DFT results

We ran r2SCAN on HSE06 geometries on the (Ge_{Al} + H_{i}) complex in corundum (alumina) (defect charge +1, electron spin 1/2, point symmetry ~C1) (remark: this charge is never the stable one) and found that its sum of Al atomic spin populations is 0.02 electrons, its sum of Ge atomic spin populations is 0.42 electrons, its sum of H atomic spin populations is 0.01 electrons and its sum of O atomic spin populations is 0.55 electrons.

When As on N's site in wurtzite AlN (P63mc) (charge +1, spin 1/2, about C3v symmetry) is calculated with PBEsol on HSE06 geometries, the sum of Al atomic spin populations is 0.15 electrons, the sum of As atomic spin populations is 0.43 electrons and the sum of N atomic spin populations is 0.42 electrons.